First-principles data

crystal, space group, system, method, result
SnPt3S8, C2/m, -, r2SCAN+rVV10, mean atomic volume 20 Å^3/atom
BaAuSn3, "I4mm, No. 107", -2% biaxial strain in the (001) plane, r2SCAN meta-GGA, lattice strain Δd/d0 of the (001) planes 2.042 %
Ag2CrO3, Pnna, -, PBE+U, magnetic moment per atom 0.3 μB per atom
Tl3WO3F3, "R3, No. 146", at 4 GPa, HSE06 hybrid DFT, a 6.461 angstrom; lattice parameter c 14.43 angstrom; ρ 8.615 g cm⁻³; average nearest-neighbor distance ⟨dNN⟩ 2.145 angstrom; distance from thallium to the closest atom in its first coordination shell 2.670 angstrom; distance from Tl to its farthest first-shell neighbor 3.046 angstrom